| Compound | Symmetry | System | Functional | Remark | Result | expt. |
|---|---|---|---|---|---|---|
| trigonal Nb₂Si₃C₅ | P3m1 | neutral missing C atom (v_{C}) (site 2 of 5), periodic cell with 40 atoms | r²SCAN | - | average nearest-neighbor outward relaxation at the defect site -0.027 angstrom; largest displacement of a host atom 0.240 angstrom | - |
| hexagonal Ca₃NiAl₃Si₂(101̄0) surface | P6̄2m | film thickness 5.9 Å | HSE06 | - | calculated bandgap 0.00 eV | - |
| monoclinic Pd₂Au₂Ag₃(110) surface | C2/m | film thickness 7.3 Å | optB88-vdW | doubtful: it includes the strain energy of another functional's geometry | γ_surf 1.46 J m⁻² | - |
| rhombohedral CsClF₆ | R3̄ | neutral interstitial Li (Liᵢ), periodic cell with 24 atoms | r²SCAN | - | calculated width of the largest electronic gap close to EF 1.352 eV; calculated gap between the highest occupied and lowest unoccupied levels 1.352 eV | - |
| trigonal V₃WAl₂C₂ | P3m1 | - | N12 | - | density of states within about 0.4 eV of the Fermi energy 0.600 states/eV per atom | - |
| Ir2AlInO8 | P-1 | - | MACE-MPA-0 (machine-learned potential) | - | transverse sound velocity vt of the polycrystalline aggregate 3.024 km/s; Debye temperature from elastic constants 451.2 K | - |
| orthorhombic-I HfO₂(010) surface | - | film thickness 15.0 Å | HSE06 | - | average nearest-neighbor distance ⟨dNN⟩ 2.065 angstrom; z_max − z_min of the slab's atomic positions 14.21 angstrom; shortest interatomic distance 1.968 angstrom | - |
| trigonal Cd₆STe₅ | P3m1 | neutral missing Cd atom (v_{Cd}) (site 1 of 6), periodic cell with 36 atoms | r2SCAN+D3(BJ)-ATM | doubtful: the moment doesn't fit the electron count, so bands are partly filled on this k-mesh | M_tot per cell 0.651 μ_B; maximum local spin moment 0.086 μ_B | - |
| tetragonal Ni₈Sb(001) surface | I4/mmm | film thickness 5.4 Å | PBEsol | - | net spin moment 0.40 μ_B/atom | - |
| tetragonal W₄Mo | I4/m | neutral missing W atom (v_{W}), 25-atom cell, W-rich growth conditions | LDA | doubtful: it includes the strain energy of another functional's geometry | energy of formation 3.81 eV | - |
| PtNi3Al4 | I4/mmm | (100) surface, 8.2 Å film | HISS | - | density of states within about 0.2 eV of the Fermi energy 0.287 states/eV per atom | - |
| HfTaSe2Te2 | P2/m | - | r2SCAN+D3(BJ) | - | a 6.428 angstrom; lattice parameter b 3.696 angstrom; unit cell dimension c 6.612 angstrom; mass per unit volume 8.176 g/cm^3; average nearest-neighbor distance ⟨dNN⟩ 2.683 angstrom; ∠(a, c) of the conventional cell 92.91 degrees | - |
| orthorhombic Bi₂O₃ | Pbcn | Ge-on-Bi substitution (Ge_{Bi}), doped with 12.5% germanium | mTASK | - | calculated width of the largest electronic gap close to EF 2.962 eV; calculated gap between the highest occupied and lowest unoccupied levels 0.000 eV | undoped Bi2O3 (P21/c): band gap = 2.8 eV (approximate) |
| rhombohedral NaRuBi₂O₆ | R3 | N-on-O substitution (N_{O}) (3-fold site), 1-in-18 replacement | MACE-MPA-0 (machine-learned potential) | - | substitution energy E_sub 3.70 eV | - |
| monoclinic Mn₂Fe₃Ni₂(100) surface | C2/m | film thickness 14.8 Å | MEAM (force field) | not the ground state | γ_surf 1.94 J m⁻² | - |
| cubic Ba₂ScBiO₆ | Fm3̄m | Hf-on-Bi substitution (Hf_{Bi}), 1-in-4 replacement | MS1 | doubtful | M_tot per cell 0.998 μ_B | - |
| tetragonal IrPt(001) surface | I4₁/amd | film thickness 3.9 Å | LDA | doubtful: it includes the strain energy of another functional's geometry | γ_surf 3.31 J m⁻² | - |
| Mg3SSe2 | Cc | (010) surface, 18.6 Å film | TASK | - | electron affinity (EA) 1.65 eV | - |
| Cr2PdTe6 | P-31m | sheet, 2 layers | PBEsol+DMFT | - | largest paramagnetic-state d-shell local moment at long times 3.186 μ_B; largest instantaneous d-shell magnetic moment 3.431 μ_B | - |
| orthorhombic RbCuO₂(100) surface | Cmcm | film thickness 4.9 Å | HISS | - | calculated bandgap 3.86 eV | - |
| orthorhombic KLaYMnO₅ | Imm2 | - | PBEsol | doubtful: the cell and its end members may not have kept one structure | alloy formation enthalpy from the Immm parent compounds KY₂MnO₅ and KLa₂MnO₅ 10.86 meV/atom | - |
| cubic WMn₂Al(110) surface | Fm3̄m | film thickness 4.1 Å | r²SCAN | doubtful: it includes the strain energy of another functional's geometry | γ_surf 2.02 J m⁻² | - |
| tetragonal Ag₂TlAlS₄ | I4̄ | Pb-on-Ag substitution (Pb_{Ag}) (site 1 of 2), 1-in-8 replacement | rSCAN | doubtful: it includes the strain energy of another functional's geometry | substitution energy E_sub 0.47 eV | - |
| NiAs-type BaO | P63/mmc | Lu substituting for Ba, 1 in 18 | r²SCAN | doubtful | substitution energy E_sub -0.31 eV | - |